HSE06 gives Hf2N2Se [#164] a computed band gap Eg of 1.41 eV. PET-OMat-S (machine-learned potential) gives kesterite-type CZTS ((110) in-plane biaxial strain of +2.4%) an E_strain of 8.921 meV atom⁻¹ and an average of the two in-plane principal stresses (tension taken as positive) of 2.868 GPa. r2SCAN predicts that MnF6 [R-3] (remark: doubtful: the gap is so narrow that the bands may be crossed or inverted) has a computed band gap Eg of 0.03 eV. PBEsol+SOC gives UCo4Sn [F-43m] (+1% uniaxial strain along [111]) a computed band gap Eg of 0.00 eV. PBEsol predicts that Al7Co2Mn2 [#12] ((001) in-plane biaxial strain of +2%, no out-of-plane cell relaxation) has an E_strain of 11.09 meV atom⁻¹ and an average of the two in-plane principal stresses (tension taken as positive) of 6.463 GPa. AM05 predicts that AlBi2GaSn [#129] has a computed band gap Eg of 0.00 eV. r²SCAN+SOC gives Bi2GeS2Te2 [#25] (pressure: 1 GPa) a cell volume per atom of 30.1 Å3/atom. PET-OMat-S (machine-learned potential) predicts that Pd4Co4Si3Ge [I4mm] has a wavenumber of the lowest-lying optical phonon at the Brillouin zone centre (negative if imaginary) of 75.89 cm⁻¹. PET-OMat-S (machine-learned potential) gives Hg6PbTe7 [#160] a cell volume per atom of 38.5 Å3/atom. HSE06 gives MgP2Pb [#122] (+2.4% [001] uniaxial strain) a strong-absorption edge at α = 10 × 10⁴ cm⁻¹ of 1.965 eV, a reflectance at 589 nm of 37.69 %, a real part of the complex refractive index at 589 nm of 3.995, an optical extinction coefficient at a wavelength of 589 nm of 0.834, a real part of the complex refractive index at 193 nm of 1.776 and an optical extinction coefficient at a wavelength of 193 nm of 2.350. PBEsol predicts that BaLuCuS2Te [Cmcm] has an electron effective mass m* of 0.61 m_e. r2SCAN predicts that Ni2Mo3O8 [P63mc] (+2% uniaxial strain along [0001]) (remark: doubtful: a label or description may not fit the structure that was computed) has a magnetic moment of 0.31 μB/atom.